When skutterudite Ir2Sn3Te3 is calculated with r²SCAN, the bulk modulus is 93 GPa. When antimonselite (Sb2Se3) (carriers: electrons) is calculated with HSE06 without spin-orbit coupling, over all directions, the me* is 0.38 m_0. When Sb2Se3 (Pnma) is measured, the electron mass is 2.2 m_e. When Sm2B4O9 in #2 is calculated with r²SCAN, the volumetric mass density is 5.63 g cm⁻³ and the ΔE vs. competing phases is 4 meV per atom. We ran r²SCAN on Tc2Y in #58 (no spin) and found that its elastic shear modulus is 24 GPa and its Young's modulus E is 68.4 GPa.